crystal, space group, system, method, result
aluminum nitride, "P6₃mc, no. 186", "ordered alloy with Zn substituting for 1 of 8 Al atoms, wurtzite, charge-neutral Al₇ZnN₈ supercell, space group P3m1", RPBE, mean a-axis lattice parameter in terms of the host cell 3.160 Å; average lattice parameter c referred to the host unit cell 5.116 Å
silicon, "Fd3̄m, no. 227", "ordered alloy with Ge substituting for 1 of 16 Si atoms, neutral Si₁₅Ge supercell, space group F4̄3m", r2SCAN meta-GGA, mean a-axis lattice parameter in terms of the host cell 5.453 Å; volume difference from the pure host crystal per germanium atom 2.3 Å³